## gallium nitride GaN, defect pair of a substitutional Mg impurity at the Ga site and F in an interstitial position, charge -1, spin 1/2, about Cs symmetry, nucleus: Ga with 4 N at 1.95 to 1.96 Å, 1.95 Å from the atom with the most spin, mean of 2 alike
r²SCAN on HSE06 geometries results
⁶⁹Ga quadrupole coupling constant: 18.1 MHz
Voronoi spin population of the atom: -0.008 electrons